DFT results

r2SCAN predicts that an O atom (bonded to 4 In; 2.69 Å from the defect) at interstitial H (charge -1; as H on metal; nearest metals In at 1.9 Å, In at 2.0 Å, In at 2.2 Å, In at 3.2 Å and Zn at 3.3 Å) in amorphous In-Zn oxide (In:Zn = 5:1) (remark: such values missed their lab check; a learned potential made the glass; usually not the lowest form at this charge) has a C_Q (e²qQ/h) of ¹⁷O of 2.47 MHz and an asymmetry parameter of the nuclear quadrupole interaction of 0.16.
ωB97M-V//ωB97X-D3(BJ) gives the gas-phase dissociation TiCp(NMe2)3⁻ → TiCp(NMe2)2 + NMe2⁻ (remark: not checked against measurements) a dissociation energy D_0 of 2.91 eV.
r2SCAN+rVV10 predicts that Mg-doped wurtzite ZnO with Mg on 4.17% of cation sites (zero stress, one Zn<sub>46</sub>Mg<sub>2</sub>O<sub>48</sub> SQS supercell, coherent switching path through the planar layered-hexagonal structure) (remark: this method missed its lab check; real films switch at far lower fields) has a homogeneous-switching coercive field from the path's steepest slope, forward of 17.3 MV/cm and an ideal coercive field from the steepest point of the switching energy profile, backward of 17.2 MV/cm.
harmonic transition-state theory on r2SCAN+rVV10//rev-vdW-DF2 predicts that the reaction SiOCH(CH3)2* → CH3CH(CH3)O* + Si* on Si-terminated C54-TiSi2(111) (remark: the same calculation in rev-vdW-DF2 missed its lab check on barriers; the surface itself rearranges) has a lg(k<sub>rev</sub>/s⁻¹) at 300 °C, site-normalised, unit coverages of 3.2.
rev-vdW-DF2 predicts that substitutional As at the Si site 5.0 Å below the Ni/Si-terminated NiSi(010) surface (c > a > b cell setting) (remark: this method missed its lab check on pure metals) has a ΔE<sub>sub</sub> (As from AsH<sub>3</sub>(g) − 3/2 H<sub>2</sub>(g), Si to Si(s)) of -0.12 eV.
r2SCAN+rVV10 gives one F atom on free-standing monolayer h-BN with a four-atom hole (one N and its three neighbours) whose 6 rim atoms are replaced by O a zero-point correction to the barrier to pass through the sheet from where it lands of -0.05 eV.
r2SCAN+rVV10//rev-vdW-DF2 predicts that adsorbed RuF3 on Ru(0001) (remark: the same calculation in rev-vdW-DF2 missed its lab check; some starts fell apart, so it may be short-lived) has a ΔE<sub>ads</sub> (negative for stable adsorption) of -4.55 eV and an energy of formation from Ru(s), HF(g) and H<sub>2</sub>(g) of -0.53 eV.
r2SCAN gives an In atom (bonded to 6 O; 3.67 Å from the defect) at interstitial H (charge -1; as H on metal; nearest metals In at 1.8 Å, Ga at 2.2 Å, Zn at 2.3 Å, In at 3.1 Å and In at 3.3 Å) in amorphous In-Ga-Zn oxide (In:Ga:Zn = 3:1:2) (remark: not checked against measurements; a learned potential made the glass; usually not the lowest form at this charge; without the cell's charged background, about 0.2 eV higher per unit of positive charge; with the core hole its sign may differ) an initial-state In 1s core-level shift (CLS) from the mean In binding energy in the defect-free film of -0.16 eV and a ΔE<sub>B</sub>(In 1s, initial state) with respect to the same site in the defect-free cell of -0.12 eV.
HSE06 (partly with r2SCAN force constants) + T-matrix and Boltzmann transport gives a Sb substitutional on Zn in zinc oxide (charge state +1, free-carrier scattering neglected, directionally averaged) (remark: the same calculation in r2SCAN missed its lab check on dopants that give free carriers; the defect's scattering is probably a little low) a lattice heat conductivity for 1 × 10¹⁷ defects per cubic centimetre at 300 K of 53.9 W/m·K, a lattice thermal conductivity κ<sub>L</sub> (300 K, 1e18 defects/cm³) of 51.8 W/m·K, a lattice thermal conductivity at 300 K for a defect concentration of 1 × 10¹⁹ cm⁻³ of 42.1 W/m·K, a lattice thermal conductivity at 300 K for a defect concentration of 1 × 10²⁰ cm⁻³ of 22.9 W/m·K and a lattice thermal conductivity at 300 K for a defect concentration of 1 × 10²¹ cm⁻³ of 6.92 W/m·K.
PBEsol predicts that Ir on Ga's site in wurtzite GaN [P63mc] (charge +2) (remark: from a small supercell, whose images affect the defect strongly) has an on-site force constant of Ir along the softest direction of 19.4 eV/Å², an on-site force constant of Ir along the intermediate principal axis of 23.2 eV/Å² and an on-site force constant of Ir along the stiffest direction of 23.2 eV/Å².
optB88-vdW//r2SCAN+rVV10 gives the reaction C2H3O2* + H2O → AcOH + OH* at a full inhibitor layer of acetic acid (bound by AcOH + OH* → C2H3O2* + H2O; 5.6 per nm²) on Cu<sub>2</sub>O(100) with 5.6×10¹⁴ cm⁻² bridging OH (copper native oxide model) (1.43 nm² surface unit cell) (remark: r2SCAN+rVV10 missed its lab check on layers' densities and losses; the reference surface relaxed to a lower form; the top comes before the co-reactant splits) an activation energy E<sub>a</sub> referenced to the adsorbed state of 0.85 eV and a saddle-point energy relative to the isolated reactants of 0.47 eV.
HSE06 ΔSCF on r2SCAN geometries gives a hydroxyl's O at interstitial H (charge -1; with two electrons trapped on metals) in amorphous In-Ga-Zn oxide (In:Ga:Zn = 3:1:1) (remark: a learned potential made the glass; without the cell's charged background, about 0.2 eV higher per unit of positive charge; most sites may ionize in a larger cell; most sites include a lasting rearrangement of the glass; most sites are probably less stable than at charge +1) an O 1s XPS binding-energy shift from the element's mean in the defect-free film (15-site average) of 1.17 eV, an O 1s BE shift vs. the defect-free film's O mean (lowest of 15 sites) of 0.48 eV, an E<sub>b</sub>(O 1s, highest of 15 sites) − E<sub>b</sub>(O 1s, defect-free film mean) of 1.76 eV, an O 1s core-level shift (CLS) averaged over the 5 sites with 2 In as bonded neighbours and referenced to the mean O binding energy in the defect-free film of 1.03 eV and a mean O 1s binding-energy shift of the 3 sites coordinated by 2 In and 1 Zn, referenced to the mean for O in the defect-free film of 0.90 eV.
HSE06 (relaxed in HSE06) gives H at an interstitial site in amorphous In-Zn oxide (In:Zn = 2:1 at. ratio) (168-atom cell, configuration 1) (remark: a learned potential made the glass; the activation energy is too high, to judge by measurements; the highest saddle's energy is only estimated) a long-range migration barrier from the lowest-energy site, charge state +1 of 1.29 eV.
transition-state theory on rev-vdW-DF2//r2SCAN+rVV10 predicts that the reaction HfCp(NMe2)3 → Hf(C5H5)(NMe2)2* + NMe2* (HfCp(NMe2)3 = (cyclopentadienyl)tris(dimethylamido)hafnium) at a full inhibitor layer of butylamine (bound by BuNH2 → C4H10N* + ½ H2; 6.1 per nm²) on clean W(110) surface (in-plane cell area 1.48 nm², pressure of the gas 10 Pa) (remark: not checked against measurements; a surface atom is drawn up, over an unknown barrier; from a constrained structure, not a true saddle; the final products' energy is unknown; with estimated vibrations) has a log10(r<sub>net</sub> / s⁻¹) per site at 150 °C, competing reactions neglected of -130.2, a log10(r<sub>net</sub> / s⁻¹) per site at 250 °C, competing reactions neglected of -106.7 and a log10(r<sub>net</sub> / s⁻¹) per site at 350 °C, competing reactions neglected of -90.7.
scalar-relativistic r2SCAN gives the Zr–Ag pair (neutral atoms, isolated) (unrestricted formalism, lowest electronic state obtained) a N<sub>α</sub> − N<sub>β</sub> at R = 1.4 Å of 3, a N<sub>α</sub> − N<sub>β</sub> at R = 1.5 Å of 3, a N<sub>α</sub> − N<sub>β</sub> at R = 1.6 Å of 3, a N<sub>α</sub> − N<sub>β</sub> at R = 1.8 Å of 3, a N<sub>α</sub> − N<sub>β</sub> at R = 2 Å of 3 and a N<sub>α</sub> − N<sub>β</sub> at R = 2.2 Å of 3.
HSE06 gives a Ge substitutional on N in aluminum nitride (spin state with total moment 3 μB for defect charge +2 and 2 μB for defect charge +1) (remark: such values missed their lab check) a PL FWHM (0 K, electron capture, initial charge +2) of 0.50 eV and an emission FWHM at 0 K for hole capture in charge state +1 of 0.48 eV.
transition-state theory on rev-vdW-DF2//r2SCAN+rVV10 gives the reaction Ru(dmbd)(CO)3 → Ru(dmbd)(CO)2* + CO* (Ru(dmbd)(CO)3 = tricarbonyl(2,3-dimethylbutadiene)ruthenium) at a full inhibitor layer of acetylacetone (enol) (bound by Hacac → C5H7O2* + ½ H2; 2.7 per nm²) on clean Cu(111) surface (in-plane cell area 1.48 nm², pressure of the gas 10 Pa) (remark: not checked against measurements; the inhibitors move aside, over an unknown barrier; the product can fall back, so it assumes a further step that takes 1 s; with estimated vibrations) a log10(r<sub>net</sub> / s⁻¹) per site at 150 °C, competing reactions neglected of -27.5, a log10(r<sub>net</sub> / s⁻¹) per site at 250 °C, competing reactions neglected of -25.4 and a log10(r<sub>net</sub> / s⁻¹) per site at 350 °C, competing reactions neglected of -24.0.
r2SCAN+rVV10 predicts that cluster of 6 Ta atoms on Mo(110) (without surface reaction) (remark: this method missed its lab check) has an energy of the heaped or upright form less the flat-lying form of 1.29 eV.
LAK on r2SCAN geometries gives an O atom (bonded to 1 In, 1 Ga and 1 Zn; 1.94 Å from the defect) at interstitial H (charge -1; as a hydroxyl; nearest metals Ga at 2.4 Å, In at 2.8 Å, In at 2.8 Å, Ga at 2.9 Å and Zn at 2.9 Å) in underdense amorphous InGaZnO<sub>4</sub> of density 5.53 g/cm³ (remark: such values missed their lab check; a learned potential made the glass; it may ionize in a larger cell; metals trap two of the electrons, and in HSE06 such forms are almost never as stable as charge +1; includes a lasting rearrangement of the glass) a C_Q (e²qQ/h) of ¹⁷O of 4.42 MHz.
HSE06 predicts that Ag on Ta's site in B-Ta2O5 [C2/c] (remark: a further charge may be stable; the carriers may be the host's own; a charge may not be stable) has a most positive thermodynamically stable charge state of 4 e.
PBE0-D3(BJ)//ωB97X-D3(BJ) gives the formation of the CF<sub>3</sub>CHI⁺/H⁻ ion pair in electron collisions with free CF<sub>3</sub>CH<sub>2</sub>I molecules (parent molecule: 1,1,1-trifluoro-2-iodoethane) (remark: not checked against measurements) a thermodynamic threshold (T = 0 K) of 12.45 eV.
RPBE//rev-vdW-DF2 predicts that the reaction Ni(CH2CCH2)(Cp)* → Ni(Cp)* + CH2CCH2* on Si-terminated NiSi2(111) (remark: this method puts whole depositions too far uphill) has an energy change of the surface reaction, each species adsorbed on its own of -0.64 eV.
ωB97M-V//r2SCAN+rVV10 predicts that the ligand transfer Cl* + HCOOH → HCOO* + HCl, which hands HCOO to a top Co atom (originally bonded to 5 Cl) on CoCl2(10-14) (1.49 nm² cell) (remark: r2SCAN+rVV10 missed its lab check on barriers) has an activation energy E<sub>a</sub>, referenced to the adsorbed state of 1.02 eV, a ΔE<sub>TS</sub> (relative to the separated reactants) of 0.13 eV, a reverse activation barrier relative to the adsorbed products of 0.12 eV and an overall activation energy with desorption included, taken as the largest climb from any state to a later one of 1.31 eV.
rev-vdW-DF2 gives the Ta_Al defect 4.7 Å below the Al(111) surface a signed vertical distance of Ta above the clean slab's top atoms of -4.77 Å, an off-site displacement of Ta of 0.07 Å, a shortest Ta–Al distance of 2.82 Å, a Bader charge of the tantalum atom of -0.56 e and a maximum relaxation distance of any host atom of 0.09 Å.
HSE06-D3(BJ)//r2SCAN+rVV10 gives the reaction BH3(g) → BH2* + H* (dissociative adsorption) at the two atoms of one dimer (bare Si and bare Si) on biaxially strained (−1.5%) clean Si(001)-(2×1) (surface cell area 2.29 nm²) (remark: r2SCAN+rVV10 missed its lab check on barriers) an E<sub>a</sub> (relative to the adsorbed state) of 0.08 eV, an energy of the transition state above the separated reactants of -2.03 eV and a ΔE‡_rev of 0.02 eV.
harmonic transition-state theory on RPBE//rev-vdW-DF2 gives the surface step AlH(CH<sub>3</sub>)<sub>2</sub>* + TiCl<sub>4</sub>* → AlH(CH<sub>3</sub>)<sub>2</sub>Cl* + TiCl<sub>3</sub>* on the aluminum-terminated (110) face of Al<sub>3</sub>Ti (remark: the program warned about an electronic state) a log₁₀(k<sub>1</sub>/s⁻¹), forward step, per site with θ = 1 for each adsorbed reactant, T = 200 °C of 7.2, a log₁₀(k<sub>1</sub>/s⁻¹), forward step, per site with θ = 1 for each adsorbed reactant, T = 300 °C of 8.4, a log₁₀(k<sub>1</sub>/s⁻¹), forward step, per site with θ = 1 for each adsorbed reactant, T = 400 °C of 9.1 and a lg(k<sub>rev</sub>/s⁻¹) at 300 °C, site-normalised, unit coverages of 10.3.
DD-RSH-CAM gives Cl in an interstitial position in ordered Sc<sub>0.125</sub>Al<sub>0.875</sub>N [Cm, #8] (alloy with ordered site occupancies) (remark: the guest may have taken a host atom's site) a shortest Cl–Al bond length, q = +4 of 2.30 Å, a shortest Cl–Al bond length, q = +3 of 2.29 Å and a shortest Cl–Al bond length, q = +2 of 2.30 Å.
HSE06 predicts that B on Sb's site in orthorhombic Sb2Se3 [Pnma] (on the 4c site with 6 Se neighbours at a mean 2.95 Å) (remark: a further charge may be stable; a charge may not be stable) has a most positive thermodynamically stable charge state of 0.00 e.
r2SCAN+rVV10 with spin–orbit coupling predicts that Ag_W in free-standing monolayer 2H-WS<sub>2</sub> (remark: such values missed their lab check) has a (+/0) defect level above the top of the valence band of 0.08 eV, a (+/0) defect level below the bottom of the conduction band of 1.63 eV, a (+1/0) transition level referenced to vacuum of -5.65 eV, a (0/-) defect level above the top of the valence band of 1.09 eV, a (0/-) defect level below the bottom of the conduction band of 0.62 eV and a (0/-1) transition level referenced to vacuum of -4.63 eV.
transition-state theory on optB88-vdW//r2SCAN+rVV10 predicts that the reaction [C4H9O3P]H* + RuCp2 → [C4H9O3P]Ru(C5H5)* + CpH (RuCp2 = bis(cyclopentadienyl)ruthenium) at a full inhibitor layer of butylphosphonic acid (bound by BuPO3H2 → PC4H10O3* + ½ H2; 5.6 per nm²) on pristine TiN(100) (in-plane cell area 1.78 nm², pressure of the gas 10 Pa) (remark: not checked against measurements; from a constrained structure, not a true saddle; with estimated vibrations) has a log10 of the probability of reaction per gas-surface collision at 250 °C of -85.4.
r2SCAN ΔSCF on r2SCAN+rVV10 geometries predicts that an N atom (in C9H24HfN3; bonded to 2 C and Hf) of the adsorbed product of the step Hf(NEtMe)4 → Hf(NEtMe)3* + NEtMe* on Ge(100)-p(2×2) (clean, buckled dimers) (adsorbed at an areal density of 0.78/nm²) (remark: not checked against measurements; the product may have lower forms) has a N 1s BE shift with respect to N attached to 2 C and one Hf in gas-phase tetrakis(ethylmethylamino)hafnium of 0.31 eV, an initial-state contribution to the N 1s core-level shift relative to N bonded to 2 C and Hf in gas-phase Hf(NEtMe)4 of 1.86 eV and a contribution of final-state effects to the N 1s XPS shift relative to nitrogen bonded to 2 C and Hf in gaseous tetrakis(ethylmethylamido)hafnium of -1.55 eV.
r2SCAN+rVV10 gives the reaction [C5H9O2]* + MoO2Cl2 → Cl* + [C5H9O2]MoO2Cl at a full inhibitor layer of pivalic acid (bound by tBuCOOH + OH* → C5H9O2* + H2O; 3.6 per nm²), less one molecule per cell, on amorphous Al<sub>2</sub>O<sub>3</sub> with 7.2 OH per 100 Å² of surface (1.11 nm² surface unit cell) (remark: not checked against measurements; from a constrained structure, not a true saddle; one patch of a glass that a learned potential made; the products lie above the transition state; the slab has a lower form) a saddle-point energy relative to the isolated reactants of 0.83 eV.